Formula & Symmetry & System & Method & Remark & Result \\
\hline
capacitor at V = 0 (film: wurtzite ZnO (0001), both electrodes: TiN (111) with Ti termination) & - & 8 cation planes thick, rock-salt TiN strained to fit the film, single domain & r2SCAN+rVV10 & the same calculation in HSE06 missed its lab check; an interface reacted; sensitive to the k-mesh; carriers spilled into the film in r2SCAN+rVV10, so barriers and fields reflect a pinned band edge, not the interface & electron barrier (interface that the polarization points away from) -1.22 eV; electron barrier (interface that the polarization points toward) -0.71 eV; hole barrier (interface that the polarization points away from) 2.41 eV; hole barrier (interface that the polarization points toward) 1.90 eV \\
clean (111) surface of iridium & - & Cl atom (bonded to Nb, and to Ir of the surface; one of 4 alike) of intact adsorbed NbCl5, coverage 0.98 per nm² & PBEsol ΔSCF on r2SCAN+rVV10 geometries & its lab check passed, but had no case like this & core-level Cl 2p3/2 binding energy (from the Fermi level, calibrated to one measured line) 198.24 eV \\
initially bare Co(0001), after adsorbing 19.0 Cl per nm² & - & removal of one surface atom as CoCl3(g), 0.63 nm² cell & rev-vdW-DF2//r2SCAN+rVV10 & not checked against measurements; a lower structure may exist; a rebuilt layer, which a real surface needn't reach; an upper bound; its electronic state is in doubt & removal energy (at the easiest site found, with any ligands taken from the surface) 2.23 eV \\
clean β-Ga2O3(010) slab & - & ordered monolayer of C6H6O (R-OH → RO* + H*, R = phenyl, H* on a surface anion), 4.37 molecules per nm², 3 per cell & rev-vdW-DF2 & this kind of calculation missed its lab check; such changes were mostly too negative & change in work function on coating (the step in the vacuum level, with no band bending) -0.90 eV \\
atomic F adsorbed on Al-terminated Al3Ta(110) precovered with 8.6 C per nm² & - & 1.4 nm² cell & rev-vdW-DF2 & this method missed its lab check on clean surfaces; the surface itself rearranges; the layer rearranges into a lower form than its reference; an adsorbed state may be short-lived; the layer has a lower arrangement that the search missed; may include a further rebuilding of the surface & adsorption energy (negative if bound) -6.58 eV \\
SiMe3Cl adsorbed on GaN(0001), with three Cl for every four top Ga atoms & - & coverage 0.95 per nm², intact & r2SCAN+rVV10 & the slab has an unscreened polarization field & deformation energy of the surface 0.00 eV; deformation energy of the adsorbate 0.00 eV; interaction energy of the deformed adsorbate and surface -0.36 eV; nonlocal dispersion term of the adsorption energy -0.27 eV \\
hexagonal La2O3 & P-3m1 & Ge on La's site next to interstitial H, charge +1, spin 1/2, about Cs symmetry, nucleus: La with 7 O at 2.33 to 2.75 Å and 1 H at 2.88 Å, 4.03 Å from the atom with the most spin, mean of 2 alike & r2SCAN on HSE06 geometries & this charge is never the stable one & net spin on the atom (in its Voronoi cell) 0.006 electrons \\
hydroxylated monoclinic HfO2(-111), with 2.3 terminal OH and 2.3 bridging OH per nm² & - & Zr atom (in C9H17N2Zr; bonded to 2 N and 5 C, and to 2 O of the surface) of the adsorbed product of the step O-H* + ZrCp(NMe2)3 → O-Zr(C5H5)(NMe2)2* + HNMe2, coverage 0.76 per nm² & r2SCAN+rVV10 & the product may have lower forms & shortest bond length Zr-N 2.24 Å; longest bond length Zr-N 2.27 Å; shortest bond length Zr-C 2.59 Å; longest bond length Zr-C 2.62 Å; shortest bond length Zr-O (to the surface) 1.95 Å; longest bond length Zr-O (to the surface) 2.23 Å \\
(101)-oriented alpha-cristobalite SiO2 with 4.9 Q3 Si-OH surface sites per nm² & - & band of the O-H stretch of OH bonded to Hf and Si (one mode per cell) at the reacting site after the step O-H* + HfCp(NMe2)3 → O-Hf(NMe2)3* + CpH, 1.6 nm² cell & rev-vdW-DF2 & the product may have lower forms & mean length of the stretching bonds 0.979 Å \\
gallium arsenide & - & Ga-N pair (Ga_As–N_As), charge 0, spin 1, about Cs symmetry, nucleus: As with 4 Ga at 2.45 to 2.47 Å, 4.02 Å from the atom with the most spin, mean of 2 alike, the higher in isotropic coupling's size of 2 such & HSE06 & the ground state is unsure & quadrupole coupling eQVzz/h of ⁷⁵As 21.8 MHz; field-gradient asymmetry η 0.47; net spin on the atom (in its Voronoi cell) 0.052 electrons; net s spin on the atom (in its PAW sphere) 0.003 electrons; net p spin on the atom (in its PAW sphere) 0.026 electrons; net d spin on the atom (in its PAW sphere) 0.001 electrons \\
Si(001)-2×1 surface without adsorbates & - & band of the Ge-H stretch of GeH bonded to Ge and two Si (one mode per cell) at the reacting site after the step Ge2H6(g) → Ge2H5* + H* (at the two atoms of one dimer (bare Ge and bare Ge)), 2.4 nm² cell & rev-vdW-DF2 & not checked against measurements; the product may have lower forms & infrared intensity (per cell, field normal to the surface) 15 km/mol \\
4H-SiC & P63mc & Cl on C's site next to vanadium (V, which isn't a vacancy) on Si's site, 4H polytype, charge +3, spin 1/2, on the quasi-cubic site of C and the quasi-cubic site of Si, about Cs symmetry, nucleus: Si with 4 C at 1.85 to 1.94 Å and 1 V at 2.62 Å, 2.62 Å from the atom with the most spin, mean of 2 alike & PBEsol on HSE06 geometries & the isotropic part lacks core polarization & isotropic ²⁹Si hyperfine coupling a -31.0 MHz; axial ²⁹Si hyperfine coupling b (A∥ = a + 2b) -1.05 MHz \\
adsorbate-free cubic-phase TaN(100) with structural distortion & - & Cl atom (bonded to Ta of the surface) of adsorbed atomic Cl, coverage 0.65 per nm² & r2SCAN+rVV10 & the thin slab distorts; the surface is metastable, as it has a lower form & bond length Cl-Ta (to the surface) 2.40 Å; height above the adsorbate-free surface's top heavy atom 1.9 Å \\
zirconium nitride & Fm-3m & Br at a vacancy trap on the Zr sublattice, Br next to 6 N and 4 Zr, including the vacancy's formation, Br taken from Br2 gas, removed Zr referred to the pure element & RPBE on rescaled r2SCAN geometries & not checked against measurements & solution energy (without zero-point energy) 7.09 eV; solution energy (with zero-point energy from r2SCAN) 7.12 eV \\
Bi3SbTe6 & R-3m & Mg interstitial defect, an ordered alloy, with the pure elements as reservoirs & HSE06 & a lower state may be missing; not checked against measurements & formation energy with Fermi level in mid gap -1.06 eV; most stable charge with Fermi level in mid gap 2 e; formation energy with Fermi level at valence band top (charge +2) -1.78 eV \\
amorphous oxide with a metal composition of In:Ga:Zn = 5:1:3 & - & O atom (bonded to 1 In, 1 Ga and 2 Zn at 1.90 to 2.22 Å), defect-free, quenched sample 6 & HSE06 on r2SCAN geometries & such values missed their lab check; a learned potential made the glass & quadrupole coupling C_Q of ¹⁷O 2.37 MHz \\